We ran r²SCAN on W_Si antisite paired with an Si interstitial in tungsten disilicide (space group I4/mmm, tetragonal) (lowest-energy structure identified) and found that its Ω<sub>rel</sub> (supercell size: 300 sites) is 27.9 Å^3.

When the band of the Hf-O stretch of OH bonded to two Hf (mixed with the antisymmetric W-F stretch of F bonded to Hf and W; antisymmetric Hf-O stretch of O bonded to three Hf and W; the lower in wavenumber of 2 such; one mode per cell) at the reacting site after the step O-H* + WF6 → O-WF5* + HF on hydroxylated monoclinic HfO2(-111), with 2.3 terminal OH and 2.3 bridging OH per nm² (1.3 nm² cell) is calculated with rev-vdW-DF2 (remark: such values missed their lab check in r2SCAN+rVV10; other bonds also changed, which the equation doesn't show; the product may have lower forms; less sure, as it couples to atoms that were held), the ω<sub>harm</sub> is 428 cm-1.

When the reaction ZrI* + 3 F* → ZrF3I(g) at the added Zr atom (originally bonded to 6 F) on β-phase ZrF<sub>4</sub>(100) with a single added ZrF<sub>4</sub> unit (lateral cell area of 1.54 nm²) is calculated with ωB97M-V//r²SCAN+rVV10 (remark: not checked against measurements), the desorption energy of the volatile etch product is 2.00 eV.

When wurtzite ZnO with gallium substituted on 8.33% of cation sites and a compensating cation-vacancy concentration of 4.17% of cation sites (zero stress, single Zn<sub>42</sub>Ga<sub>4</sub>O<sub>48</sub> SQS, homogeneous polarization switching via the nonpolar h-BN-like phase) is calculated with PBEsol (remark: not checked against measurements), the ΔE<sub>sw</sub> (switching barrier) is 94.0 meV per formula unit and the reaction energy of polarization switching, E<sub>final</sub> − E<sub>initial</sub>, without dopant rearrangement is 1.1 meV per formula unit.